DFT results

Task: estimate the HSE06 hybrid DFT result for oxygen vacancy (V_O) in amorphous InGaZnO4 quenched at 270 K/ps (remark: a learned potential made the glass; probably too shallow; leaves out levels buried in the valence band; some of its traps are shallow in r2SCAN, and may ionise in a larger cell).
Answer: site-to-site standard deviation of the filled Kohn-Sham defect level, q = 0 0.40 eV